Simulation summary

Q: What does LDA give for a (1 1 0)-oriented cubic BaSrPdAg surface in F4̄3m (16.2 Å thick film) (remark: doubtful: it includes the strain energy of another functional's geometry)?
A: The surface energy σ is 0.56 J/m².

Q: What does HSE12s give for Hf at the Nb position (HfNb) in D022 NbPd₃ (1/9 substitution)?
A: The electronic DOS in a window of about ±0.4 eV centered on the Fermi energy is 0.346 states/eV per atom.

Task: estimate the AM05 result for monoclinic NbV₃N₅ in Cm (remark: doubtful: it includes the strain energy of another functional's geometry).
Answer: enthalpy of formation -1.27 eV per atom

Q: What does HSE12s give for a 2D slab of monoclinic Ga₂Se₅ in C2/m (1-layer-thick film)?
A: The calculated band-gap energy is 2.30 eV.

Q: What does LDA give for triclinic Sc₁₃Ag₁₃S₂O₂₄ in P1̄ (far configuration)?
A: The calculated largest gap near E_F is 1.948 eV and the calculated gap between the highest occupied and lowest unoccupied levels is 1.948 eV.

Task: estimate the PBEsol result for rhombohedral BaCa₂Zn₂Ga₂ in R3̄m.
Answer: bulk modulus B 34 GPa

Task: estimate the r2SCAN result for trigonal Nb₃CrAl₂C₂ in P3m1.
Answer: electronic DOS in a window of about ±0.4 eV centered on the Fermi energy 0.443 states/eV per atom

Task: estimate the LDA result for the neutral C interstitial (Cᵢ) in tetragonal Nb₂MoSi₂ in P4/mbm (30-atom supercell, elemental reference states) (remark: doubtful: it includes the strain energy of another functional's geometry).
Answer: formation energy E_f 0.38 eV

Task: estimate the TM result for Te substituting for Se (site 1 of 6) in CdZn5Se6 in Cm (1 in 18) (remark: doubtful: it includes the strain energy of another functional's geometry).
Answer: substitution energy 0.54 eV

Task: estimate the r2SCAN result for a (112̄0)-oriented rhombohedral ordered Ba₂Si₀.₅Ge₀.₅ surface in R3̄m (13.9 Å thick film).
Answer: surface energy σ 0.50 J/m²

Task: estimate the r2SCAN+D3(BJ)-ATM+SOC result for monoclinic ordered In₀.₁₂₅Ga₀.₂₅Al₀.₆₂₅P in Pm.
Answer: calculated largest gap near E_F 1.847 eV and calculated gap between the highest occupied and lowest unoccupied levels 1.847 eV

Q: What does HSE06 give for the neutral H interstitial (Hᵢ) in orthorhombic MgCdZnSe₃ in Imm2 (30 atoms per supercell)?
A: The calculated gap between the highest occupied and lowest unoccupied levels is 1.321 eV, the M_tot per cell is 1 μ_B and the highest spin moment of any atom is 0.464 μ_B.

Q: What does SCAN+rVV10 give for the (101) surface of Cs2GeCl4Br2 in I4/mmm (11.9 Å film) (remark: doubtful: it includes the strain energy of another functional's geometry)?
A: The surface energy σ is 0.14 J/m².

Q: What does AM05 give for substitutional Sb (SbW) in bcc tungsten (1/32 substitution) (remark: doubtful: it includes the strain energy of another functional's geometry)?
A: The substitution energy is 1.63 eV.

Task: estimate the PBEsol result for monoclinic Pd₄CuSn in C2/m.
Answer: min. optical phonon freq. at Γ (imag. as negative) 77.08 cm^-1

Task: estimate the rSCAN result for a (0 1 0)-oriented monoclinic Si₂GeN₄ surface in P2₁/m (5.9 Å thick film).
Answer: ionization energy 6.44 eV

Task: estimate the PBEsol result for orthorhombic Cs₂MgSi in Cmcm.
Answer: enthalpy of formation 0.04 eV per atom

Task: estimate the rVV10 result for a neutral vacancy on the Zr sublattice (VZr) in rhombohedral Zr₃TaTe₈ in R3̄m (24 atoms per supercell).
Answer: electronic DOS in a window of about ±0.4 eV centered on the Fermi energy 0.559 states/eV per atom

Q: What does PBEsol give for monoclinic CaRu₂S₄O₂ in C2?
A: The enthalpy of formation is -0.84 eV per atom.

Task: estimate the r2SCAN result for a (1 0 0)-oriented orthorhombic CuAsSe₂ surface in Pna2₁ (3.8 Å thick film).
Answer: ⟨d_NN⟩ 2.360 angstrom, slab thickness between the outermost nuclei 1.439 angstrom and minimum atomic pair distance r_min 2.344 angstrom

Q: What does HSE06 give for a (112̄0)-oriented trigonal Cd₂SnS₂Se surface in P3m1 (9.9 Å thick film)?
A: The ionization energy is 4.95 eV.

Task: estimate the AM05 result for Rh at the Co position (RhCo) (site 3 of 6) in hexagonal IrCo₁₁ in P6̄m2 (9.09% Rh-doped).
Answer: electronic DOS in a window of about ±0.4 eV centered on the Fermi energy 1.124 states/eV per atom, spin polarisation in the vicinity of the Fermi level -26.97 %, M_tot per cell 16.7 μ_B and highest spin moment of any atom 1.705 μ_B

Q: What does r2SCAN+rVV10 give for a (0 0 1)-oriented monoclinic Pb₂RuBiO₆ surface in P2₁/c (8.3 Å thick film) (remark: not the ground state; doubtful: it includes the strain energy of another functional's geometry)?
A: The surface energy σ is 0.63 J/m².

Q: What does PET-OMAD-S+D3(BJ) (machine-learned potential) give for monoclinic YInI₆ in C2?
A: The cell volume per atom is 36.3 Å³/atom.